First-principles data

Formula  Space group  Case  Method  Remark  Density of states within about 0.4 eV of the Fermi level [states/eV per atom]  Spin polarisation near the Fermi level [%]  Net spin moment of the cell [μB]  Largest spin moment on one atom [μB]
tetragonal RuIr₂Co  No. 119  platinum incorporated on the ruthenium sublattice (Pt_Ru), with 12.5% platinum  PBEsol  doubtful  1.192  -1.18  0.302  0.892